MgF2 bulk (space group P42/mnm), etch reaction MgF2(s) + PMe3(g) → MgF2(PMe3)(g) by rev-vdW-DF2//r2SCAN+rVV10 (remark: only r2SCAN+rVV10 has a lab check's verdict) → overall reaction energy per atom removed 2.83 eV
SiO2/GaN structure with polar interfaces, Ga atom (bonded to 3 N at 1.87 to 1.89 Å; 0.0 Å from the defect's centre; 1.1 Å into the GaN from the interface at the Ga face (0001) of GaN) at a Ga dangling bond (backed by three N) (charge +1; 1.1 Å into the GaN from the interface at the Ga face (0001) of GaN) in a stack by r2SCAN ΔSCF on HSE06 geometries (remark: atoms' shifts narrowly missed their lab check; one small model of the interface) → EB(Ga 2p) − ⟨EB⟩(Ga 2p inside defect-free GaN) 1.33 eV
molybdenum phosphide (space group P-6m2, no. 187), free-standing [10-10] NW (diameter 0.44 nm), 6 atoms per repeat, as Mo3P3 by PBEsol on rescaled r2SCAN geometries (remark: not checked against measurements; partly reconstructed from the ideal cut) → E − E_bulk per atom at 0 K 1.922 eV atom⁻¹, surface excess energy based on nominal area at 0 K 2.40 J/m²
amorphous In-Ga-Zn oxide (In:Ga:Zn = 1:3:6), Zn atom (bonded to 3 O; to 4 O without the defect; 2.89 Å from the defect) at interstitial H (charge +1; as a hydroxyl; nearest metals Zn at 2.4 Å, Zn at 2.5 Å, Zn at 2.6 Å, Zn at 2.8 Å and Zn at 2.9 Å) by DFT (r2SCAN) (remark: such values missed their lab check; a learned potential made the glass; includes a lasting rearrangement of the glass) → ⁶⁷Zn quadrupolar coupling constant C_Q 54.6 MHz, η (EFG) 0.37
amorphous Si2N2O substrate exposing 1.7 NH2, 3.4 OH and 3.4 NH sites per square nanometer, reaction BuSH → SBu* + H* (by S-H scission, opening one of the surface's Si-N bonds; BuSH = butanethiol), 1.18 nm² cell, gas at 10 Pa by transition-state theory on ωB97M-V//r2SCAN+rVV10 (remark: r2SCAN+rVV10 missed its lab check on sticking probabilities; its edge-sharing tetrahedra may be unusually reactive; one patch of a glass that a learned potential made; the slab has a lower form; with estimated vibrations) → log10(k/s⁻¹) from the adsorbed state at 250 °C -4.6
SiH2F2 adsorbed on Si-terminated PtSi(011) (axes b < a < c) by RPBE//rev-vdW-DF2 (remark: the same calculation in rev-vdW-DF2 missed its lab check) → adsorption energy (negative values indicate binding) 0.12 eV, reaction energy to form it from the gases HF, SiH4 and H2 -2.10 eV
α-cristobalite SiO2(101) (4.9 single silanols nm⁻²) following replacement of 3.7 OH nm⁻² by F, 1.63 nm² cell by r2SCAN+rVV10 → N_broken (back bonds, per cell) 0.0
molybdenum (space group Im-3m, no. 229), unsupported (110) film with a thickness of 0.67 nm, made, 3 atomic layers, with 7.1 F atoms/nm² adsorbed in an ordered layer on the top face, 300 K, current along [001] by PBEsol on rescaled r2SCAN geometries (remark: not checked against measurements) → ballistic electrical conductance per unit width with a rigid -0.2 eV shift of the Fermi level 11.3 G₀/nm, ballistic electrical conductance per unit width with a rigid -0.1 eV shift of the Fermi level 10.1 G₀/nm, ballistic electrical conductance per unit width with a rigid +0.1 eV shift of the Fermi level 9.55 G₀/nm, ballistic electrical conductance per unit width with a rigid +0.2 eV shift of the Fermi level 10.6 G₀/nm
the reaction Ni(CO)3* → Ni(CO)2* + CO* on Al/Ni-terminated NiAl(110) precovered with 5.3 Al(CH3) per nm², 0.94 nm² cell by harmonic transition-state theory on RPBE//rev-vdW-DF2 (remark: the barrier may be too low, as DFT didn't follow the whole path) → base-10 logarithm of the forward reaction rate constant in s⁻¹ at 200 °C 10.0, base-10 logarithm of the forward reaction rate constant in s⁻¹ at 300 °C 10.5, base-10 logarithm of the forward reaction rate constant in s⁻¹ at 400 °C 10.9, base-10 logarithm of the per-site reverse rate constant in s⁻¹ at 300 °C and unit coverages 0.3
carbon in place of silicon close to where SiO2 meets the polar surfaces of the 4H polytype of SiC, 0.8 Å into the 4H-SiC from interface 1, the Si face, (0001), of 4H-SiC against SiO2, at a site bonded to 3 C + 1 O, Fermi level at the VBM of 4H-SiC, against graphite and Si by HISS (remark: one site in one model; not checked against measurements) → E_form(q = 0) 5.19 eV, E_form(q = -1) 8.61 eV
gaseous tetrakis(ethylmethylamido)titanium (Ti(NEtMe)4), Ti atom (bonded to 4 N), isolated molecule by RPBE ΔSCF on r2SCAN+rVV10 geometries (remark: less sure for a transition metal in a compound) → Ti 2p3/2 XPS peak shift in binding energy, referenced to Ti with 4 bonded Cl neighbours in TiCl4 vapour -4.32 eV
amorphous In-Ga mixed oxide with a molar In-to-Ga ratio of 1:1, O atom (bonded to 2 In and 1 Ga; 2.93 Å from the defect) at interstitial H (charge -1; as a hydroxyl; nearest metals Ga at 2.6 Å, In at 2.6 Å, In at 2.6 Å, In at 2.7 Å and In at 3.2 Å) by LAK on r2SCAN geometries (remark: such values missed their lab check; a learned potential made the glass; it may ionize in a larger cell; metals trap two of the electrons, and in HSE06 such forms are almost never as stable as charge +1) → nuclear quadrupole coupling constant C_Q of ¹⁷O 5.43 MHz